Simulation summary

crystal; symmetry; case; functional; result; experiment
La2Ru; P42/mnm; -; DFT-r2SCAN; magnetic moment per atom 0.00 μB per atom; -
LiCu4Cd10Ga5S20; P2; In_Cd defect; the study of a defect (r2SCAN, against HSE06's band edges); defect formation energy at mid-gap under the most favorable growth conditions -1.14 eV; -
La2Mo3O12; C2/c; -; r2SCAN+U; "theoretical density 4.87 g/cm3; decomposition energy (negative if stable) -6 meV per atom"; density 4.77 g/cm³ (289 K)
Ba3(AsO4)2; R-3m; -; DFT-HSE06; formation energy per atom -2.38 eV per atom; formation enthalpy -3421 kJ/mol, or -2.727 eV/atom (298 K)
Mn2Rh2Sb; P-3m1; -; DFT-r2SCAN; "shear modulus 50 GPa; Young modulus 134 GPa"; -
BiGaS3; Pm; -; r2SCAN+rVV10; "shear modulus 17 GPa; Young modulus 43 GPa"; -
HgZr4N3; P63/mmc; -; DFT-PBEsol; "shear modulus 97 GPa; Young modulus 249 GPa"; -
Ba2Ca2Cu2Ga2O6SeS; Pmma; -; HSE06+D3; magnetic moment per atom 0.00 μB per atom; -